Calculated properties

According to transition-state theory on HSE06-D3(BJ)//r2SCAN+rVV10 with a ωB97M-V cluster correction, the etch step (*NH)(*O)2SiF + HF(g) + HF(g) → (*NH)(*O)SiF2 + *OH + HF(g) (HF breaking the Si-O back bond, with a second HF as the proton's relay; NH in place of one of the site's O neighbours) on α-cristobalite SiO$_2$(101) at a single-silanol coverage of 4.9 groups/nm² (cell area 1.63 nm²) (remark: r2SCAN+rVV10 missed its lab check on barriers; a higher saddle may lie on the way) has a log₁₀[k(25 °C)/s⁻¹] for reaction from the adsorbed complex of -14.7, a log₁₀[k(250 °C)/s⁻¹] for reaction from the adsorbed complex of -3.5 and a log₁₀[k(600 °C)/s⁻¹] for reaction from the adsorbed complex of 2.4.
According to transition-state theory on r2SCAN+rVV10, the etch step (*Si)3Si(CH3) + HF(g) + HF(g) → (*Si)2SiF(CH3) + *SiH + HF(g) (HF breaking the Si-Si back bond, with a second HF as the proton's relay) on CH$_3$-terminated Si(111) (one CH$_3$ per top-layer Si) (cell area 1.15 nm²) (remark: this method missed its lab check on barriers) has a log₁₀[k(25 °C)/s⁻¹] for reaction from the adsorbed complex of -18.4, a log₁₀[k(250 °C)/s⁻¹] for reaction from the adsorbed complex of -6.5 and a log₁₀[k(600 °C)/s⁻¹] for reaction from the adsorbed complex of -0.2.